ωB97M-V/C-PCM//B3LYP-D4 gives the aqueous cleavage of the Si-N bond of Si(NH2)2F-NHSiH3 (a cluster model of silicon nitride) by H2O2 (keeping its O-O bond) (3 additional explicit water molecules, 1 M etchant, associative mechanism) (remark: this method missed its lab check; in ωB97M-V/SMD it lies below a neighboring minimum, so is no barrier from that side) a free energy of the third transition state (2 hydrogen transfers) relative to the isolated reactants at 25 °C of 55.8 kJ/mol, a TS4 Gibbs energy ΔG referenced to the separate reactants at 25 °C (transfer of hydrogen) of -0.9 kJ/mol and a Gibbs energy of the sixth transition state relative to the separated reactants (H transfer, 25 °C) of -1.1 kJ/mol.

TASK on r2SCAN geometries gives SiGe (space group F-43m) doped with 7.3×10²⁰ cm⁻³ Ga occupying 3.12% of the Ge sublattice (periodically doped ordered alloy, neutral impurities, r2SCAN cell parameters from before doping, excluding SOC) (remark: not checked against measurements) a Fermi energy measured down from the top of the valence band in the dopant-free host with as many holes and a uniform neutralizing background of 0.329 eV.

LAK on r2SCAN geometries predicts that an O atom (bonded to 3 Ga; 2.75 Å from the defect) at an O vacancy (charge +2; the missing O was bonded to 3 Ga; nearest metals Ga at 2.1 Å, Ga at 2.1 Å, Ga at 2.3 Å, Ga at 2.7 Å and Ga at 3.1 Å) in Ga2O3 with an amorphous structure (remark: such values missed their lab check; a learned potential made the glass) has a NQCC C_Q for ¹⁷O of 5.69 MHz.

rev-vdW-DF2 gives the reaction PH* → H* + P* on Mo/N-terminated β-Mo2N(001) (remark: the saddle is mainly another motion than the bond's breaking) a P-H bond length in the transition state (breaking bond) of 1.47 Å, an imaginary frequency of the transition state (magnitude, rigid slab) of 511 1/cm, a net Bader charge of the adsorbate at the transition state of -0.66 e and a ZPE correction to the forward barrier of -0.04 eV.

RPBE//r2SCAN+rVV10 gives the etch step (*Si)SiCl3 → *SiCl + SiCl2(g) (SiCl2 leaving; once the site has reacted with 2 Cl2) on Si0.5Ge0.5(100)(2×1) with one Cl per dimer atom (A = 1.22 nm² per surface cell) (remark: r2SCAN+rVV10 missed its lab check on barriers; includes the strain of a crowded layer; one random arrangement of the alloy) an activation energy of 0.52 eV and a reverse barrier height referenced to the adsorbed products of 0.50 eV.

B2GP-PLYP-D3(BJ)//ωB97X-D3(BJ) gives gas-phase WHF2 fragmenting into WHF and atomic fluorine (remark: not checked against measurements; a ground state's spin is unsure) a BDE(0 K) of 5.91 eV.

scalar-relativistic PBE0 predicts that a free pair of neutral chromium and manganese atoms (lowest state found, classical two-body scattering using the repulsive portion of V(R), COM collision energy) (remark: not checked against measurements) has a momentum-transfer cross section at 100 eV of 2.77 Å², a momentum-transfer cross section at 300 eV of 1.76 Å², a momentum-transfer cross section at 1000 eV of 0.987 Å² and a momentum-transfer cross section at 3000 eV of 0.510 Å².

r2SCAN+rVV10 gives one W atom adsorbed on clean p(2×2)-reconstructed Si(100) with asymmetric dimers (remark: it lies within the top layers, so is no ordinary adatom) a nearest-neighbor Si distance at the lowest-energy site of 2.35 Å, a zad − z_top(clean) at the lowest-energy site of -0.30 Å, a Bader charge at the most stable site of 0.00 e and an adatom local spin magnetic moment, magnitude, by Hirshfeld analysis at the energetically most favourable site of 0.00 Bohr magnetons.